Compound & Case & Functional & Remark & Mean travel of the anions relative to the cations [Å] & Effective charge of an anion over its travel [e] \\
\hline
wurtzite Al0.83Sc0.17N with 4.17% In on the cation sublattice & stress-free, one quasi-random Al38Sc8In2N48 cell, uniform polarization reversal through the layered hexagonal structure & r2SCAN+rVV10 & - & 1.154 & -2.98 \\
polar orthorhombic (Pca21) Hf0.5Zr0.5O2 with Te on 12.5% of the cation sites & stress-free, one quasi-random Hf14Zr14Te4O64 cell, uniform polarization reversal through the tetragonal structure & r2SCAN+rVV10 & the tetragonal structure is distorted & 0.532 & -1.76 \\
Y-doped polar orthorhombic (Pca2_1) Hf0.5Zr0.5O2 with Y on 6.25% of cation sites, compensating vacancies on 1.56% and uncompensated vacancies on 3.12% of the O sites & stress-free, one quasi-random Hf15Zr15Y2O61 cell, uniform polarization reversal with oxygen crossing the cation planes, through Pbcm & r2SCAN+rVV10 & - & 0.725 & -2.02 \\
HfO2 (Pca2₁) & (001) film at -2% biaxial strain, uniform polarization reversal with oxygen crossing the cation planes, through Pbcm & r2SCAN+rVV10 & - & 0.676 & -1.98 \\
polar orthorhombic (Pca21) ZrO2 with Gd on 6.25% of the cation sites and Nb on 6.25% of the cation sites & stress-free, one quasi-random Zr28Gd2Nb2O64 cell, uniform polarization reversal with oxygen crossing the cation planes, through Pbcm & r2SCAN+rVV10 & - & 0.702 & -2.02 \\
ZrO2 (Pca2₁) doped with Ti at 6.25% of the cation sublattice & (001) film at -1% biaxial strain, one quasi-random Zr30Ti2O64 cell, uniform polarization reversal with oxygen crossing the cation planes, through Pbcm & r2SCAN+rVV10 & - & 0.687 & -1.99 \\
wurtzite AlN with Zn on 8.33% of the cation sites and Ti on 8.33% of the cation sites & stress-free, one quasi-random Al40Zn4Ti4N48 cell, uniform polarization reversal through the layered hexagonal structure & r2SCAN+rVV10 & - & 1.159 & -2.99 \\
polar orthorhombic (Pca21) Hf0.5Zr0.5O2 with Ga on 6.25% of the cation sites and compensating vacancies on 1.56% of the O sites & (111) film at 0% biaxial strain, one quasi-random Hf15Zr15Ga2O63 cell, uniform polarization reversal through the tetragonal structure & r2SCAN+rVV10 & the tetragonal structure is distorted & 0.482 & -1.96 \\
Hf0.5Zr0.5O2 (Pca2₁) doped with Ge at 6.25% of the cation sublattice & (111) film at +2% biaxial strain, one quasi-random Hf15Zr15Ge2O64 cell, uniform polarization reversal through the tetragonal structure & r2SCAN+rVV10 & the tetragonal structure is distorted & 0.417 & -1.92 \\
polar orthorhombic (Pca21) Hf0.5Zr0.5O2 with Mg on 3.12% of the cation sites and compensating vacancies on 1.56% of the O sites & (111) film at -3% biaxial strain, one quasi-random Zr16Hf15MgO63 cell, uniform polarization reversal with the polar and spacer layers swapping roles & r2SCAN+rVV10 & - & 0.573 & -1.97 \\
Hf0.5Zr0.5O2 (Pca2₁) doped with Ce at 18.8% of the cation sublattice & stress-free, one quasi-random Hf13Zr13Ce6O64 cell, uniform polarization reversal through the tetragonal structure & r2SCAN+rVV10 & - & 0.501 & -1.94 \\
polar orthorhombic (Pca21) ZrO2 with Sr on 3.12% of the cation sites and compensating vacancies on 1.56% of the O sites & (111) film at +1% biaxial strain, one quasi-random Zr31SrO63 cell, uniform polarization reversal with oxygen crossing the cation planes, through Pbcm & r2SCAN+rVV10 & - & 0.719 & -2.01 \\
wurtzite GaN with In on 50% of the cation sites & stress-free, one quasi-random Ga24In24N48 cell, uniform polarization reversal through the layered hexagonal structure & r2SCAN+rVV10 & - & 1.321 & -2.98 \\
polar orthorhombic (Pca21) ZrO2 with Ba on 6.25% of the cation sites and compensating vacancies on 3.12% of the O sites & stress-free, one quasi-random Zr30Ba2O62 cell, uniform polarization reversal with oxygen crossing the cation planes, through Pbcm & r2SCAN+rVV10 & - & 0.655 & -2.03 \\
polar orthorhombic (Pca21) Hf0.5Zr0.5O2 with Ni on 9.38% of the cation sites and compensating vacancies on 4.69% of the O sites & stress-free, one quasi-random Zr15Hf14Ni3O61 cell, uniform polarization reversal through the tetragonal structure & r2SCAN+rVV10 & - & 0.472 & -1.97 \\
Al- and F-doped o-ZrO2 (Pca2₁), Al on 3.12% of cation sites and F on 1.56% of anion sites & stress-free, one quasi-random Zr31AlO63F cell, uniform polarization reversal with the polar and spacer layers swapping roles & r2SCAN+rVV10 & - & 0.532 & -1.95 \\
wurtzite GaN with Er on 50% of the cation sites & stress-free, one quasi-random Ga24Er24N48 cell, uniform polarization reversal through the layered hexagonal structure & r2SCAN+rVV10 & - & 1.008 & -3.10 \\
Hf0.5Zr0.5O2 (Pca2₁) doped with Ce at 6.25% of the cation sublattice & (111) film at +2% biaxial strain, one quasi-random Hf15Zr15Ce2O64 cell, uniform polarization reversal through the tetragonal structure & r2SCAN+rVV10 & the tetragonal structure is distorted & 0.512 & -1.94 \\
polar orthorhombic (Pca21) ZrO2 & (111) film at +3% biaxial strain, uniform polarization reversal with the polar and spacer layers swapping roles & r2SCAN+rVV10 & - & 0.478 & -1.95 \\
polar orthorhombic (Pca21) Hf0.5Zr0.5O2 with Gd on 6.25% of the cation sites and Ta on 6.25% of the cation sites & stress-free, one quasi-random Hf14Zr14Gd2Ta2O64 cell, uniform polarization reversal with the polar and spacer layers swapping roles & r2SCAN+rVV10 & - & 0.573 & -1.96 \\
polar orthorhombic (Pca21) HfO2 with Sb on 18.8% of the cation sites and compensating vacancies on 4.69% of the O sites & stress-free, one quasi-random Hf26Sb6O61 cell, uniform polarization reversal with the polar and spacer layers swapping roles & r2SCAN+rVV10 & - & 0.411 & -1.89 \\
wurtzite GaN with Zn on 12.5% of the cation sites and Mo on 4.17% of the cation sites & stress-free, one quasi-random Ga40Zn6Mo2N48 cell, uniform polarization reversal through the layered hexagonal structure & r2SCAN+rVV10 & - & 1.269 & -2.99 \\
polar orthorhombic (Pca21) HfO2 with In on 3.12% of the cation sites and Ta on 3.12% of the cation sites & stress-free, one quasi-random Hf30InTaO64 cell, uniform polarization reversal with oxygen crossing the cation planes, through Pbcm & r2SCAN+rVV10 & - & 0.690 & -2.04 \\
Y- and F-doped o-HfO2 (Pca2₁), Y on 12.5% of cation sites and F on 6.25% of anion sites & stress-free, one quasi-random Hf28Y4O60F4 cell, uniform polarization reversal through the tetragonal structure & r2SCAN+rVV10 & - & 0.555 & -1.83 \\